First-principles data

Calculations on a free-standing (110) film of 8 cation layers cut from tetragonal (P42/nmc) HfO2 (indexed on a 3.6 × 3.6 × 5.2 Å cell, in-plane lattice relaxed, with areas as cut, bare) with r2SCAN+rVV10 (remark: not checked against measurements) yield a maximum principal in-plane strain vs. the bulk lattice (tensile > 0) of -0.46 %.